compound	space group	functional	remark	result
ordered ZnSe0.25S0.75	No. 160	r²SCAN	-	magnetization M 0.00 μB/atom
L12 ScRh3(100) grown on cubic TiN(100)	-	r2SCAN+rVV10	-	interface separation energy 2.88 J m-2; minimum distance across the interface d_min 2.23 Å; V_CPD 2.20 eV
tetragonal Nb5Si3(110) grown on hexagonal TaSi2(10-11)	-	r2SCAN+rVV10	-	interface separation energy 4.22 J m-2; minimum distance across the interface d_min 2.42 Å; V_CPD -0.960 eV
intermetallic Tm2FeAl3	No. 194	r²SCAN	-	bulk modulus 88 GPa
cubic ScAs(100) grown on cubic TaN(100), lattice match 2	-	r2SCAN+rVV10	-	interface separation energy 1.49 J m-2; minimum distance across the interface d_min 2.25 Å; V_CPD 1.18 eV
Im-3m W(100) on Pa-3 MgSe2(100)	-	r2SCAN+rVV10	this method failed a lab check: work of separation	interface separation energy 2.90 J m-2
magnesium zinc sulfide Mg2ZnS3	No. 36	HSE06 with spin-orbit coupling where it matters, over all directions	-	electron band mass 0.26 m₀
fcc Au(111) contact to orthorhombic Ba2ZnSb2(010)	-	r2SCAN+rVV10 with HSE06 band edges	this method failed a lab check: a barrier's change between two metals on one substrate	electron barrier height 0.335 eV; hole barrier height 0.280 eV
perovskite PrScO3(100) grown on cubic Ge(110)	-	r2SCAN+rVV10	-	interface separation energy 1.44 J m-2; minimum distance across the interface d_min 1.92 Å; dipole-induced potential shift at the interface -1.51 eV
cubic BaSe(100) with a cubic BaS(100) overlayer, lattice match 2	-	r2SCAN+rVV10 with HSE06 band edges	-	ΔE_v (BaS relative to BaSe) -0.507 eV; ΔE_c (BaS relative to BaSe) -0.109 eV
(1 1 6) intermetallic SrAu2Al2 surface	No. 139	r²SCAN	-	WF 3.55 eV
AlB2-type ThNi2(10-11) grown on cubic GaN(110)	-	r2SCAN+rVV10	-	minimum distance across the interface d_min 1.94 Å; dipole-induced potential shift at the interface -1.27 eV
Ag(111)/WO3(001) interface	-	r2SCAN+rVV10 with HSE06 band edges	-	electron barrier height 0.335 eV
bcc Nb(110) grown on chalcopyrite CuBS2(101)	-	r2SCAN+rVV10	this method failed a lab check: work of separation	interface separation energy 2.72 J m-2
hexagonal C(0001) contact to monoclinic In2Ge2O7(010)	-	r2SCAN+rVV10 with HSE06 band edges	this method failed a lab check: a barrier's change between two metals on one substrate	electron barrier height 0.790 eV; hole barrier height 3.09 eV
cubic Ge(110) grown on orthorhombic Sr2SnS4(010)	-	r2SCAN+rVV10	-	interface separation energy 0.940 J m-2; minimum distance across the interface d_min 2.23 Å; dipole-induced potential shift at the interface 0.921 eV